Simulation summary

tungsten on the aluminum sublattice at the (113)[11̄0] symmetric tilt CSL boundary (Σ = 11) in the L1_2 phase of Al₃Sc, substituting on the most compressed Al site, one solute atom per 1.11 nm² by r2SCAN (remark: not checked against measurements) → solute binding energy relative to a substitutional site in bulk Al₃Sc, negative if bound 0.15 eV